First-principles data

| compound | symmetry | functional | remark | enthalpy of formation [eV/atom] |
|---|---|---|---|---|
| Zr$_2$MgC | R-3m | HSE | - | -0.6 |
| Sn$_3$Se$_2$I$_2$ | C2/m | rVV10 | - | -0.6 |
| CaNi3Al2 | P6/mmm | revTPSS | doubtful: it includes the strain energy of another functional's geometry | -0.4 |
| Ag$_3$Pd$_4$ | I4/mmm | DFT-LDA | doubtful: it includes the strain energy of another functional's geometry | 0.0 |
| Ca$_4$SbTe$_2$Cl | I4/mmm | AM05 | - | -1.5 |
| TlCd$_2$PN$_4$ | Pmn2$_1$ | GGA-PBEsol | - | 0.1 |
| AlMoNb | Imma | MS-PBEl | doubtful: it includes the strain energy of another functional's geometry | -0.2 |
| NbTa$_2$VC$_4$ | Pmmm | GGA-PBEsol | - | -0.6 |